Simulation summary

Formula; Method; d(P_ads–Rh_surf), shortest [Å]; d(F–P) in the adsorbate [Å]
PF₂ adsorbate on Rh(211); rev-vdW-DF2; 2.20; 1.59